Computed values

amorphous In-Ga-Zn oxide (In:Ga:Zn = 2:1:3), O atom (neighbours Zn at 2.06 Å (which has 6 O), In at 2.10 Å (5 O), Zn at 2.11 Å (5 O), In at 2.37 Å (6 O)), defect-free, quenched sample 2, 1 eV broadening, energy scale calibrated to ZnO's measured peak / LAK with a full core hole on r2SCAN geometries (remark: not checked against measurements; a learned potential made the glass) / peak absorption cross section at the oxygen K edge (1st peak out of 2) 0.89 Mb / oxygen K-edge photoabsorption cross section at peak 2 of 2 0.63 Mb
zircon-type ZrSiO₄, substitutional chromium on the silicon site (CrSi) / HSE06 hybrid DFT (remark: this method missed its lab check) / most positive thermodynamically stable charge state 2 e / lowest stable charge state q -2 e
baddeleyite-type HfO₂, scandium–tungsten complex (ScHf–WHf), charge +1, atom: W with 7 O at 1.86 to 2.21 Å, part of the defect / PBEsol ΔSCF on r2SCAN geometries (remark: such values missed their lab check, which had only other elements) / W 4f core-level shift with respect to W_Hf in the +2 charge state -0.27 eV
monolayer CdCl₂ on monolayer ZrSe₂ (parallel, AbC AbC stacking), stacking written from the bottom layer up, anion sites capitalized, lattice mismatch fully accommodated by strain / optB86b-vdW (remark: not checked against measurements; sensitive to the choice of valence shells) / perpendicular distance between facing atomic planes of neighbouring layers 3.023 Å
pristine RuAl(110), recoil ejection of Ru from the surface, kick along the outward normal to the Ru atom, which has 4 Ru-Ru and 6 Ru-Al bonds to the surface and is outermost, 1.00 nm² cell at 0 K / RPBE on r2SCAN geometries (remark: not checked against measurements) / energy required to fully detach neutral Ru without re-optimisation of any atomic positions 6.83 eV
3C-SiC, boron–carbon complex (BSi–CSi), 3C polytype, charge 0, Cs symmetry, local vibrational mode: the 3rd highest of 6, mostly of atoms other than the defect's C and B, in a phonon gap / r2SCAN meta-GGA (remark: its lab check passed, but had no case like this) / harmonic wavenumber 702 cm⁻¹ / harmonic vibrational frequency with the defect's ¹¹B replaced by ¹⁰B 703 cm⁻¹
amorphous InGaZnO_x (In/Ga/Zn molar ratio 10/1/1), In atom (bonded to 4 O; to 5 O without the defect; 2.34 Å from the defect) at an O vacancy (charge +2; the missing O was bonded to 3 In and 1 Ga; nearest metals Ga at 2.2 Å, In at 2.3 Å, In at 2.8 Å and Ga at 3.9 Å) / r2SCAN meta-GGA (remark: such values missed their lab check, which had only other elements; a learned potential made the glass; includes a lasting rearrangement of the glass) / ¹¹⁵In quadrupolar coupling constant C_Q -175 MHz / quadrupolar asymmetry parameter ηQ 0.44
Co in Fm-3m, in tension along [110], other stresses relaxed / DFT (PBEsol) (remark: past the first instability in PBEsol) / minimum eigenvalue of the acoustic tensor at 6.2% tensile strain 30.5 GPa / minimum eigenvalue of the acoustic tensor at 7.5% tensile strain 21.1 GPa
gas-phase protolysis Hf(N(CH3)2)3Cp + HI → Hf(N(CH3)2)3I + CpH / r2SCAN-D4//ωB97X-D3(BJ) (remark: the same calculation in ωB97M-V missed its lab check on activation energies; a far lower saddle may exist) / singlet TS enthalpy relative to isolated reactants (T = 298 K) 93.3 kJ/mol
C diffusion along the coincidence interface of W(001) with TiN(001), matched at 8:9 surface cells, rotated by 45°, TiN strained by -0.2% and -0.2% / DFT (PBEsol) (remark: the same calculation in r2SCAN missed its lab check; an idealized interface) / C interstitial migration barrier along [010] 1.66 eV / C interstitial migration barrier along [-100] 1.66 eV
BAs in F-43m, in biaxial tension in (111), equal strains in the plane, free along its normal / r2SCAN meta-GGA / strain energy at 0.8% biaxial strain 2.1 meV per atom / strain energy at 2% biaxial strain 12.3 meV per atom / strain energy at 4% biaxial strain 46.6 meV per atom / strain energy at 6% biaxial strain 99.4 meV per atom / strain energy at 8% biaxial strain 167.7 meV per atom / strain energy at 10% biaxial strain 248.4 meV per atom
ZrSi₂ in Cmcm, no. 63, aluminum interstitial (Alᵢ) / r2SCAN meta-GGA (remark: not checked against measurements) / E_sol(Al) vs. bulk Al 2.48 eV
atomic Si adsorbed on Si-terminated TaSi2(10-12) precovered with 7.9 Si per nm², 1.53 nm² of surface per periodic cell / rev-vdW-DF2 / net charge of the adsorbed species by Bader analysis 0.19 e / ΔΦ_ads -0.01 eV / highest adsorbate normal-mode frequency (harmonic approximation) 301 cm⁻¹
indium zinc oxide (amorphous, 2 In per 1 Zn), In atom (bonded to 6 O; 2.72 Å from the defect) at interstitial H (charge -1; as H on metal; nearest metals Zn at 1.7 Å, In at 1.9 Å, In at 2.7 Å, In at 3.1 Å and In at 3.2 Å) / HSE06 on r2SCAN geometries (remark: such values missed their lab check, which had only other elements; a learned potential made the glass; usually not the lowest form at this charge) / ¹¹⁵In quadrupolar coupling constant C_Q -347 MHz
dissociation of adsorbed Al(C₂H₅)₃ into adsorbed Al(C₂H₅)₂ and C₂H₅ on the Al/Sc-terminated Al₃Sc(111) surface bearing 6.9 Br atoms per nm², 1.16 nm² of surface per periodic cell / rev-vdW-DF2 (remark: this method missed its lab check on clean surfaces' barriers) / intrinsic activation energy of the surface step, from the adsorbed reactant 1.11 eV / ETS − E(gas-phase reactant) 0.51 eV
amorphous InGaZnO4, one Ne atom / r2SCAN on r2SCAN+rVV10 geometries (remark: not checked against measurements; a learned potential made the glass) / median lowest-site insertion energy E_ins (5 cells, free-gas reference, negative = bound) 0.62 eV
MoC in P-6m2, no. 187, platinum diffusing interstitially / r2SCAN meta-GGA / Q_Bader(Pt), lowest-energy state -0.63 e / magnetic moment of Pt in the lowest-energy state 0 μB / ΔV_rel (ground state) 21.2 Å³ / closest Pt-C contact in the lowest-energy structure 2.01 Å / closest Pt-Mo contact in the lowest-energy structure 2.36 Å
gallium zinc oxide (amorphous, 1 Ga per 5 Zn), O atom (bonded to 4 Zn at 1.88 to 2.08 Å) (the higher in coupling of 2 such), pristine, quenched model 4 / LAK on r2SCAN geometries (remark: such values missed their lab check; a learned potential made the glass) / ¹⁷O quadrupolar coupling constant C_Q 3.84 MHz
ZrHfO₄ in Pc, no. 7, titanium–yttrium complex (TiHf–YHf), polar orthorhombic phase, Hf and Zr in alternate (001) planes, charge -1, atom: O with 1 Ti at 1.82 Å, 1 Zr at 2.24 Å and 1 Y at 2.34 Å, 1.8 Å from the defect / r2SCAN ΔSCF (remark: such values missed their lab check) / oxygen 1s core-electron binding energy minus its value at the same site in the defect-free lattice -0.18 eV / O 1s binding energy minus its site-averaged value in the defect-free lattice -0.40 eV / initial-state component of the oxygen 1s XPS chemical shift, referenced to the same crystallographic site in the defect-free host 0.16 eV / final-state contribution to the O 1s core-level shift relative to the same site in the perfect crystal -0.34 eV
a single Ta adatom at a B step (with a triangular microfacet) of Pd(111) / transition-state theory on r2SCAN+rVV10 (remark: this method missed its lab check on barriers; the adatom is metastable, as it's lower once it enters or rearranges the surface; the slab's magnetism may be an artefact; the prefactor is assumed, and may be tenfold off) / per-path rate constant for hopping along the foot of the step at 25 °C 2.4e+06 s⁻¹ / per-path rate constant for hopping along the foot of the step at 100 °C 5.9e+07 s⁻¹ / per-path rate constant for hopping along the foot of the step at 250 °C 2.4e+09 s⁻¹ / per-path rate constant for hopping along the foot of the step at 400 °C 2e+10 s⁻¹
ordinary Si-Si bond in the interfacial region of SiO₂ on relaxed Si₀.₅Ge₀.₅(001), 0.7 Å into the Si0.5Ge0.5 from interface 2, at a site bonded to 1 Ge + 1 O + 2 Si, Fermi level at the VBM of Si0.5Ge0.5 / r2SCAN meta-GGA (remark: one site in one model; not checked against measurements) / E_form in charge state q = 0, referenced to the as-built neutral configuration 0.00 eV
Co atom inserted into amorphous As₂Se₃, charge state q = 0, lowest-energy site per supercell, averaged over supercells / r2SCAN+rVV10 on r2SCAN geometries (remark: not checked against measurements; a learned potential made the glass; the guest binds to a flaw of the glass in some cells) / incorporation energy with respect to bulk Co -0.26 eV / insertion energy relative to an isolated Co atom -5.15 eV
AlH₃Cl* + Cu* → AlH₂Cl* + CuH* step on Al/Cu-terminated θ-phase CuAl₂(101) / rev-vdW-DF2 (remark: the saddle is only one stage's, and another may be higher; DFT didn't follow the whole path) / aluminum-hydrogen distance in the activated complex (bond being broken) 1.60 Å / H-Cu separation at the saddle point for the nascent bond 2.83 Å / TS imaginary mode frequency with a frozen slab (absolute value) 44 cm⁻¹ / q_Bader(ads) at the TS -1.83 e / zero-point energy correction to the forward activation energy -0.03 eV
BN in F-43m, interstitial W, neutral / r2SCAN + T-matrix and Boltzmann transport (remark: this method missed its lab check) / defect density threshold for 10% suppression of κph at T = 300 K 9.3e+17 per cm³ / defect density threshold for 50% suppression of κph at T = 300 K 1.4e+19 per cm³
gaseous ClF2, name: chlorine difluoride / binary-encounter-Bethe (BEB) theory on G0W0 levels//ωB97X-D3(BJ) (remark: this method missed its lab check) / maximum of the total ionization cross section σ_ion(E) for electron collisions 5.58 Å²
atomically adsorbed hydrogen on C-covered Al₃Ta(110) (Al-terminated, initial C coverage 10.0 per nm²), 1.4 nm² of surface per periodic cell / rev-vdW-DF2 (remark: the surface itself rearranges; the layer rearranges into a lower form than its reference; may include a further rebuilding of the surface) / closest H(ads)–Al(surf) contact 1.78 Å
Ru(0001), with a quarter layer of O in hcp hollows (2×2), C atom (bonded to O and Cr; one of 3 alike) of intact adsorbed Cr(CO)6, coverage 0.99 per nm² / RPBE ΔSCF on r2SCAN+rVV10 geometries (remark: its lab check passed, but had no case like this; at best metastable, as a reacted form is lower) / C 1s BE (vs. EF, one-point calibration to experiment) 286.05 eV
intermediate of the gas-phase ligand exchange Ir(acac)(cod) + BCl3 → Ir(cod)Cl + BCl2OC(CH3)(CHC(CH3)(O)), singlet, with both the old and the new bonds; acac: acetylacetonate, cod: 1,5-cyclooctadiene / PW6B95-D3(BJ)//ωB97X-D3(BJ) (remark: not checked against measurements) / enthalpy relative to the separated reactants at 298 K -41.6 kJ/mol
sapphire (Al₂O₃), gallium–hafnium complex (GaAl–HfAl), charge 0, spin 1/2, about C3 symmetry, nucleus: Al with 6 O at 1.80 to 2.00 Å, 2.91 Å from the atom with the most spin, mean of 3 alike / DD-PBE0 on HSE06 geometries (remark: this charge is never the stable one) / quadrupole coupling constant CQ(²⁷Al) -4.29 MHz / integrated spin magnetization in the atom's Voronoi volume -0.001 electrons
amorphous InGaZnO_x (In/Ga/Zn molar ratio 1/4/1), O atom (bonded to 2 Ga and 1 Zn; 3.29 Å from the defect) at interstitial H (charge -1; as a hydroxyl; nearest metals Ga at 2.4 Å, Ga at 2.5 Å, Ga at 2.6 Å, Ga at 3.0 Å and In at 3.1 Å) / r2SCAN meta-GGA (remark: such values missed their lab check; a learned potential made the glass; metals trap two of the electrons, and in HSE06 such forms are almost never as stable as charge +1) / ¹⁷O quadrupolar coupling constant C_Q -3.57 MHz / quadrupolar asymmetry parameter ηQ 0.47
(10-10) surface of β-phase Si₃N₄, originally clean, then O-substituted (2 N replaced by 3 O, 6.0 per nm²), recoil ejection of SiO from the surface, SiO with its shared ligands kicked outward normal to the surface, its Si bonded to 3 surface O atoms and its O atoms making 1 bonds to surface Si, Si 2.42 Å under the uppermost atom, 1.32 nm², 0 K, one run at 29.02 eV recoil / r2SCAN molecular dynamics / atomic-sphere magnetic moment of the SiO group at t = 47.76 fs 0.40 μB / atomic-sphere magnetic moment of the SiO group at t = 63.71 fs 0.46 μB / atomic-sphere magnetic moment of the SiO group at t = 87.63 fs 0.15 μB / atomic-sphere magnetic moment of the SiO group at t = 124.79 fs 0.00 μB
Al(C2H5)2Cp adsorbed on Al-terminated D023-ZrAl3(110) / r2SCAN+rVV10//rev-vdW-DF2 (remark: the same calculation in rev-vdW-DF2 missed its lab check; some starts fell apart, so it may be short-lived) / formation energy (against Al(C2H5)2Cp(g)) -1.55 eV / formation energy (reference species: Al(s), CH₄(g), H₂(g)) 8.11 eV